r2SCAN+rVV10 run on Ti3(BO3)4 (space group #148) finished: computed band-gap energy = 2.60 eV
r2SCAN meta-GGA run on NiOs15As32 (space group #12) finished: computed band-gap energy = 0.57 eV